DFT results

* ordered In$_{0.25}$Ga$_{0.75}$Sb (P-43m, cubic), vacancy-mediated Sb self-diffusion, ion charge: -3, path: the easiest: r2SCAN+rVV10 on a learned potential's paths (remark: The learned potential, which has no notion of charge, moved In far from its site beside the vacancy, and DFT started from that form. A charged vacancy may lie lower without that move, so the barrier may be far off) migration energy 1.75 eV
* tungsten, B diffusing interstitially: r2SCAN meta-GGA three-dimensional migration energy 1.74 eV
* monoclinic hafnia, Ru diffusing interstitially, q=+1, unpaired electrons: 1: RPA+ on r2SCAN's orbitals (remark: this method missed its lab check) E$_m$ in the (1 0 0) plane 3.47 eV
* Si, C migration by the interstitial mechanism, diamond-cubic, charge 0: RPA+ on HSE06's orbitals (remark: The program warned of gap_may_close) three-dimensional diffusion barrier 0.69 eV
* zircon-type hafnium orthosilicate, Zn diffusing interstitially, q=+2: r2SCAN meta-GGA E$_{mig}$ along [0 0 1] 0.04 eV, 3D migration energy E$_m$ (upper bound) 2.15 eV
* Zr$_3$Al$_4$C$_6$ (R-3m, rhombohedral), vacancy-mediated Al self-diffusion, path: the easiest: r2SCAN on a learned potential's paths migration energy 1.41 eV
* Ti5B6 (Cmmm), B migration by the vacancy mechanism, path: the easiest: r2SCAN on a learned potential's paths migration energy 1.51 eV
* bulk 2H-tungsten diselenide, S diffusing interstitially, q=0: HSE06 hybrid DFT E$_m$ in the (0 0 1) plane 0.69 eV